Computed values

Compound & Space group & Case & Theory & Remark & Result \\
\hline
YCuIn2 & I4/mmm & - & Meep, on r²SCAN+rVV10 & - & contrast of the reticle's dense line/space pattern 92.9 %; mask-induced best-focus difference between two pitches 13.9 nm \\
Cd2SnGeP4 & I-4 & - & DFT-r2SCAN & without LO-TO splitting & top zone-centre optical mode 365 cm-1 \\
Mg2Ag5 & C2/c & (51-1) surface & DFT-r2SCAN & - & vacuum work function 4.09 eV \\
Pt$_{4}$Cu$_{3}$Ga & Pmmm & - & DFT-r2SCAN & - & atomic volume 13.7 Å³ per atom \\
Fe$_{5}$C$_{2}$ & C2/c & - & r²SCAN+DMFT at 600 K with a fixed double counting & - & change in resistivity ρ on lowering the assumed scattering rate from Γ to Γ/10 10 %; DMFT power factor in the paramagnetic state at 600 K 0.0 μW/(cm K²); paramagnetic DMFT electronic thermal conductivity at 600 K 16.0 W/mK \\
GaMoF6 & R-3 & - & r²SCAN+U & the magnetic order is undecided & net spin moment 0.38 μB/atom \\
TlCuTiSe$_{3}$ & P2$_{1}$/m & - & DFT-HSE06 & - & net spin moment 0.00 μB/atom \\
ScNbN$_{2}$ & P6$_{3}$/mmc & - & DFT-r2SCAN & - & atomic volume 10.8 Å³ per atom \\